Simulation summary

CHCHCCHCHCHC adsorbed on the Rh(111) surface by rev-vdW-DF2 => shortest bond from adsorbate C to surface Rh 1.96 Å, longest C-C bond length within the adsorbate 1.46 Å